Simulation summary

1. CaYPd5AsP [P4mm]: r2SCAN crystal density 8.172 g/cc, ⟨dNN⟩ 2.589 angstrom, cell parameter a 4.214 angstrom, c lattice constant 8.777 angstrom, avg. NN distance at the Ca site (12 neighbors) 2.956 angstrom
2. AsSeF [P6_3mc]: HSE06 electron band mass 0.20 mₑ